DFT results

reaction Ir(EtCp)(CO)2* → Ir(EtCp)(CO)* + CO* on Ir(111) precovered with 1.9 (EtCp) per nm², slab cell with a surface area of 1.61 nm²; optB88-vdW//rev-vdW-DF2 (remark: the same calculation in rev-vdW-DF2 missed its lab check on clean surfaces' barriers; an adsorbate's ring lies on the surface, and has nearly left its metal); intrinsic activation energy of the surface step, from the adsorbed reactant 0.32 eV
reaction N2H4* → 2 NH2* on Rh(111) precovered with 1.3 hfac per nm², 1.57 nm² cell, hfac: hexafluoroacetylacetonate; r²SCAN+rVV10//rev-vdW-DF2 (remark: the same calculation in rev-vdW-DF2 missed its lab check on clean surfaces' barriers; the slab's lower magnetic state isn't used); intrinsic activation energy of the surface step, from the adsorbed reactant 0.71 eV; reverse activation energy relative to the separately adsorbed products 1.99 eV
reaction Mo(CH2CHCH2)Cp(CO)2* → Mo(cyclo[CCHCHCHCH])(CH2CHCH2)(CO)2* + H* on Mo(321) precovered with 10.8 O per nm², slab cell with a surface area of 1.67 nm²; RPBE//rev-vdW-DF2 (remark: an adsorbed state may be short-lived; it may split as it lands; the barrier may be far too high, as the path may not begin at the reactant's lowest pose; the reactant is unbound in this method, so this means little); intrinsic activation energy of the surface step, from the adsorbed reactant 2.51 eV